Compound & Space group & System & Theory & Remark & Binding energy of a single interstitial K atom [eV] \\
\hline
MgHg2Cd2Te5 & I-4m2 & interstitial K & r2SCAN+rVV10 & may include the filling of a band, with the framework broken & 0.58 \\